BaPbHgO<sub>2</sub>I<sub>2</sub> (Cm, No. 8); DD-r2SCANH; calculated smallest direct gap 4.126 eV
PbRuO<sub>3</sub> (lead ruthenium oxide) (P2<sub>1</sub>/m, No. 11), at a pressure of 6 GPa; r2SCANh; calculated smallest direct gap 1.059 eV
C2H6S2 (P212121), +4.5% shear strain between [100] and [010]; HISS; calculated smallest direct gap 6.078 eV; hole mass (harmonic mean over directions) 3.335 m_e
C<sub>22</sub>H<sub>12</sub>N<sub>2</sub>O<sub>2</sub>S (P-1, No. 2); DSH; calculated smallest direct gap 2.325 eV
TlAu<sub>2</sub>PO<sub>4</sub> (I-42m, No. 121); DFT-LDA; calculated smallest direct gap 0.701 eV
MgZn2HgSe4 (I-4); HSE06 hybrid DFT; calculated smallest direct gap 1.874 eV
C18H10I2O2S2 (P21/c); M05-2X; calculated smallest direct gap 4.305 eV
BaFI (P4/nmm, No. 129), in the BaFBr lattice; DFT-LDA; calculated smallest direct gap 3.230 eV
GaCl<sub>3</sub> (gallium chloride) (P-1, No. 2), at a pressure of 8 GPa; rev-vdW-DF2; calculated smallest direct gap 3.071 eV
galena (PbS), +1% equibiaxial strain in (110), other strain components zero; GW (G0W0@PBE); calculated smallest direct gap 0.828 eV; vs measured: unstrained PbS (rocksalt, Fm-3m): smallest direct gap = 0.41 eV (300 K, direct)
Cu<sub>2</sub>ZnHfS<sub>4</sub> (copper zinc hafnium sulfide) (I-4, No. 82); DFT (PBEsol); calculated smallest direct gap 1.593 eV
LaTaO<sub>4</sub> (lanthanum tantalum oxide) (Pbca, No. 61), +1.2% biaxial strain parallel to (001); HSE06 hybrid DFT; calculated smallest direct gap 4.231 eV; hole mass (harmonic mean over directions) 0.908 m_e; energy relative to the unstrained cell 3.921 meV/atom; mean in-plane stress, positive in tension 3.459 GPa